| crystal | space group | theory | formation energy from the elements [eV per atom] |
|---|---|---|---|
| potassium hexahydridoplatinate(IV) (K2PtH6) | Fm-3m | r²SCANh | -0.5 |
| hafnium zirconium nitride (Hf3ZrN4) | Pm-3m | r²SCAN | -1.9 |
| Cd2IBr3 | Pm | HSE06+D3 | -0.9 |
| Li4Ni5Al9 | P-3m1 | GGA-PBEsol | -0.5 |
| Sc2RuIn intermetallic | Fm-3m | r²SCAN | -0.5 |
| Ti2Ag2Al intermetallic | I4/mmm | r²SCAN | -0.1 |
| niobium chromium germanide (Nb4CrGe3) | I4/mcm | r²SCAN | -0.5 |
| Pd4ZnAl3 | R-3m | GGA-PBEsol | -0.8 |
| Ta2O3F4 | Cmcm | HSE | -3.2 |
| magnesium rhodium boride (Mg2RhB6) | Pmma | r²SCAN | -0.3 |
| KBiF6 | R-3 | r²SCAN | -2.4 |
| strontium chromite (SrCrO3) | P4/mmm | r²SCAN+rVV10 | -2.8 |